PBEsol on r2SCAN+rVV10 geometries predicts that a shorted capacitor of wurtzite Al0.67Sc0.33N (0001) on Pt(111) and under Ti-ended TiN(111) (8 cation planes thick, ordered alloy with zigzag chains of the rarer cation, fcc Pt and rock-salt TiN strained to fit the film, abrupt single-domain model, polarized toward the top interface) (remark: not checked against measurements; the top electrode is strained by up to 5.6%) has an out-of-plane E-field in the film (negative if depolarizing) of -0.8 MV/cm.
PBEsol on r2SCAN+rVV10 geometries predicts that a ferroelectric Pca2_1 Hf0.5Zr0.5O2(111) film sandwiched between Ru(0001) electrodes under short-circuit conditions (6 cation planes thick, ordered alloy, hcp Ru strained to fit the film, abrupt single-domain model, polarization counted from cubic fluorite, with 1 O removed for each outermost cation at its top interface, polarized away from the top interface) (remark: not checked against measurements) has an out-of-plane E-field in the film (negative if depolarizing) of 2.5 MV/cm.
TASK on r2SCAN+rVV10 geometries gives a shorted capacitor of tetragonal (P4mm) BaTiO3 (001) between Pt(001) electrodes (13 cation planes thick, ending in TiO2, fcc Pt strained to fit the film, abrupt single-domain model) (remark: not checked against measurements; carriers spilled into the film in r2SCAN+rVV10, so barriers and fields reflect a pinned band edge, not the interface) an out-of-plane E-field in the film (negative if depolarizing) of -2.7 MV/cm.
r2SCAN+rVV10 predicts that a shorted parallel-plate capacitor made of (0001)-oriented WZ Al0.67Sc0.33N and (111)-oriented, titanium-terminated TiN electrodes (6 cation planes thick, ordered alloy with zigzag chains of the rarer cation, rock-salt TiN strained to fit the film, abrupt single-domain model) (remark: not checked against measurements; the electrode is strained by up to 5.6%; the film is so thin that its interfaces distort its middle) has an out-of-plane E-field in the film (negative if depolarizing) of 11.1 MV/cm.
r2SCAN+rVV10 gives a polar Pca2_1 Hf0.5Zr0.5O2(001) slab between the B faces of two TiB2(0001) electrodes shorted together (8 cation planes thick, ordered alloy, AlB2-type TiB2 strained to fit the film, abrupt single-domain model, polarization counted from cubic fluorite) (remark: not checked against measurements) an out-of-plane E-field in the film (negative if depolarizing) of 3.6 MV/cm.
RPBE on r2SCAN+rVV10 geometries predicts that a polar Pca2_1 Hf0.5Zr0.5O2(001) slab between the Hf faces of two HfN(111) electrodes shorted together (8 cation planes thick, ordered alloy, rock-salt HfN strained to fit the film, abrupt single-domain model, polarization counted from cubic fluorite) (remark: not checked against measurements; the electrode is strained by up to 5.3%; the film became distorted at an interface) has an out-of-plane E-field in the film (negative if depolarizing) of -1.7 MV/cm.
LDA on r2SCAN+rVV10 geometries predicts that a shorted PbTiO3-based FeCAP (P4mm phase, (001) orientation) with Pt(001) electrodes (21 cation planes thick, ending in TiO2, fcc Pt strained to fit the film, abrupt single-domain model) (remark: not checked against measurements; a band edge may be pinned at the Fermi level) has an out-of-plane E-field in the film (negative if depolarizing) of -1.1 MV/cm.
LDA on r2SCAN+rVV10 geometries predicts that a ferroelectric Pca2_1 Hf0.5Zr0.5O2(001) film sandwiched between W(110) electrodes under short-circuit conditions (8 cation planes thick, ordered alloy, bcc W strained to fit the film, abrupt single-domain model, polarization counted from cubic fluorite, with Al in place of all the outermost cations and 1/2 O removed for each outermost cation at its top interface, polarized away from the top interface) (remark: not checked against measurements) has an out-of-plane E-field in the film (negative if depolarizing) of -2.2 MV/cm.
LDA on r2SCAN+rVV10 geometries predicts that a ferroelectric Pca2_1 Hf0.5Zr0.5O2(001) film sandwiched between Mo(110) electrodes under short-circuit conditions (8 cation planes thick, ordered alloy, bcc Mo strained to fit the film, abrupt single-domain model, polarization counted from cubic fluorite, with Al in place of all the outermost cations and 1/2 O removed for each outermost cation at its top interface, polarized away from the top interface) (remark: not checked against measurements) has an out-of-plane E-field in the film (negative if depolarizing) of -6.7 MV/cm.
LDA on r2SCAN+rVV10 geometries predicts that a metal–ferroelectric–metal stack (P4mm KNbO3 (001) film, RhAl (001) electrodes with Rh termination, short-circuited) (17 cation planes thick, ending in NbO2, CsCl-type RhAl strained to fit the film, abrupt single-domain model) (remark: not checked against measurements; the electrode is strained by up to 5.6%; sensitive to the k-mesh; carriers spilled into the film in r2SCAN+rVV10, so barriers and fields reflect a pinned band edge, not the interface) has an out-of-plane E-field in the film (negative if depolarizing) of -1.0 MV/cm.
LDA on r2SCAN+rVV10 geometries predicts that the RhAl(110)/w-AlN(0001)/RhAl(110) heterostructure under short-circuit boundary conditions (8 cation planes thick, CsCl-type RhAl strained to fit the film, abrupt single-domain model) (remark: not checked against measurements; the electrode is strained by up to 6.4%; sensitive to the k-mesh) has an out-of-plane E-field in the film (negative if depolarizing) of -1.1 MV/cm.
RPBE on r2SCAN+rVV10 geometries predicts that a short-circuited metal-ferroelectric-metal capacitor of P4mm PbTiO3(001) with SrO-terminated SrRuO3(001) as the metal (17 cation planes thick, ending in TiO2, cubic perovskite SrRuO3 strained to fit the film, abrupt single-domain model) (remark: not checked against measurements; sensitive to spin; carriers spilled into the film in r2SCAN+rVV10, so barriers and fields reflect a pinned band edge, not the interface) has an out-of-plane E-field in the film (negative if depolarizing) of -4.1 MV/cm.